- RhIr$_5$Ti$_2$ [No. 139]: WC (remark: doubtful: it includes the strain energy of another functional's geometry) energy of mixing from TiIr3 and TiRh3 in the Pm-3m structure -2.016 meV/atom